Computed values

| Compound | System | Functional | Remark | Infrared intensity (per cell, field normal to the surface) [km/mol] |
|---|---|---|---|---|
| α-cristobalite SiO2(101) with 4.9 single silanols per nm² | band of the rock of CH3 bonded to Si (the highest in wavenumber of 4 such; one mode per cell) at the reacting site after the step O-H* + SiMe3Cl → O-SiMe2Cl* + CH4, 1.6 nm² cell | DFT-PBEsol | not checked against measurements; the product may have lower forms | 5.7 |